First-principles data

When LuScTa2O8 (P2) (-2.25% biaxial strain in the (001) plane) is calculated with PBE, the E(ε) − E(0) is 11.08 meV per atom and the avg. in-plane stress (+ = tension) is -6.669 GPa.
When Ba2TiRuO6 (P4/mmm) is calculated with HSE06, the theoretical energy gap is 0.00 eV.
When GaAlInScN4 (#74) (+0.8% (010) biaxial strain) is calculated with PBEsol, the d_max from In to its first coordination shell is 2.292 Å and the relative change in the (010) interplanar spacing is -0.420 %.
We ran LDA on barium monoferrite (BaFe2S4) (I4/m) (-1% uniaxial strain along [100]) and found that its theoretical smallest valence-to-conduction band gap at the same k-point is 0.552 eV.
We ran MACE-MPA-0 (machine-learned potential) on Mo3Ta (#166) and found that its average volume per atom is 16.3 Å^3/atom.
When VTaK2O6 (#123) is calculated with LDA (remark: doubtful: it includes the strain energy of another functional's geometry), the formation energy per atom is -2.74 eV per atom.
When Al3B5N8 (#8) (+1% [100] uniaxial strain) is calculated with GLLB-SC (remark: doubtful), the orientationally averaged effective hole mass (harmonic average) is 0.725 m0.
When YLaTe6 (#38) (+1% (001) biaxial strain) is calculated with PBE+D3(BJ), the a-axis lattice constant is 4.373 Å, the lattice parameter b is 4.371 Å, the c lattice constant is 25.51 Å, the calculated density is 6.766 g/cm^3, the mean nearest-neighbor separation is 3.147 Å and the smallest first-neighbour distance of tellurium is 3.091 Å.